At the PET-OMat-S (machine-learned potential) level, AlCu3Pt in R3m, #160 shows an elastic constant C44 of 48.66 GPa, a Poisson's ratio (Hill average) of 0.331, a longitudinal speed of sound in a polycrystal of 4.700 km/s, a transverse speed of sound in a polycrystal of 2.362 km/s and an elastic Debye temperature of 332.4 K.
At the PET-OMAD-S (machine-learned potential) level, WMoN2 in P3m1 shows a volume of 10 Å³/atom.
At the HSE06+D3(BJ) level, ZnO in P63/mmc, #194 shows a calculated band gap of 2.3 eV. As measured, ZnO (hexagonal (C6v)) has a band gap of 3.44 eV (single crystal, direct).
At the MACE-MPA-0+D3(BJ) (machine-learned potential) level, PtS2 in P-3m1, #164 (ε_[1-100] = +1%, uniaxial) (remark: doubtful: it relaxed to a cell whose proportions differ from the given one's by over 8%) shows an energy relative to the unstrained cell of 0.739 meV/atom and a uniaxial stress, positive in tension of 1.321 GPa.